Task: estimate the r²SCAN molecular dynamics result for one impact of a neutral 50 eV Ar atom on (101) α-cristobalite SiO2 with an OCH3 density of 4.9 nm⁻² (normal incidence, trajectory passing 2.00 Å from a H atom 1.9 Å above the top and 1.51 Å from a H atom 0.6 Å above the top, slab at 0 K, depth measured down from the host's highest atom, negative above it) (remark: the slab is thin for this impact; one trajectory, not a mean).
Answer: projectile depth d(t = 0.8 fs) -4.08 angstrom, projectile depth d(t = 5 fs) -3.43 angstrom, projectile depth d(t = 9.2 fs) -2.78 angstrom, projectile depth d(t = 13.4 fs) -2.13 angstrom, projectile depth d(t = 17.6 fs) -1.49 angstrom and projectile depth d(t = 21.9 fs) -0.85 angstrom

Q: What does r²SCAN molecular dynamics give for one impact of a neutral 15 eV Ar atom on reconstructed bare β-Si3N4(0001) (incident along the surface normal, impact point 0.1 Å from the centre of the widest gap among the topmost atoms, path 0.24 Å from N at 1.7 Å below the top and 1.54 Å from Si at 1.9 Å below the top, substrate at 0 K, depths relative to the highest host atom, positive downward) (remark: one trajectory, not a mean)?
A: The projectile depth d(t = 84.5 fs) is -0.10 angstrom, the projectile depth d(t = 98.6 fs) is -0.65 angstrom, the projectile depth d(t = 112.6 fs) is -1.23 angstrom, the projectile depth d(t = 127.7 fs) is -1.87 angstrom and the projectile depth d(t = 141.7 fs) is -2.46 angstrom.